Calculated properties

DFT (PBEsol) gives orthorhombic ScIn<sub>3</sub>Bi<sub>2</sub>O<sub>4</sub> (space group #38) (remark: doubtful: the cell and its end members may not have kept one structure) an E<sub>mix</sub> (ref. Sc<sub>2</sub>BiO<sub>2</sub> and In<sub>2</sub>BiO<sub>2</sub>, both I4/mmm) of 7.585 meV per atom.